DFT results

optB86b-vdW run on W₆MoN₇ [#187], ε_biax = +3% in the (112̄0) plane, all other strains zero finished: mean density of states in a window of roughly ±0.4 eV centred on E_F = 0.567 states/eV per atom
GGA-PBE run on Li₂PbTa₂O₇ [#139] finished: E_form = -2.5 eV atom⁻¹
LAK run on ordered Cd₀.₅Hg₀.₅Se [#123] finished: volume per atom = 25 A^3/atom
GGA-PBEsol run on Mg₃ZnSi₄P₈ [#1] finished: E_form = -0.4 eV atom⁻¹
r2SCAN meta-GGA run on Pb₃C₂Ge [#119] finished: calculated bandgap = 0.0 eV
DFT-LDA run on hexagonal Mg₂Ni, ε_[0001] = -3%, uniaxial finished: mean density of states in a window of roughly ±0.4 eV centred on E_F = 0.428 states/eV per atom, energy difference ΔE with respect to the unstrained lattice = 6.059 meV atom⁻¹, axial stress under uniaxial loading (tensile positive) = -4.037 GPa
r2SCAN meta-GGA run on AlNbCSi [#160] finished: mass density = 5.015 g/cc, mean NN distance = 2.247 angstrom, length of lattice vector a = 3.042 angstrom, c-axis lattice parameter = 19.83 angstrom, mean distance d_avg of the 3 nearest atoms from the Al site = 2.024 angstrom
PET-OMat-S (machine-learned potential) run on NiV2 [Fm-3m] finished: lowest zone-centre optic mode frequency (negative when imaginary) = 216.4 cm-1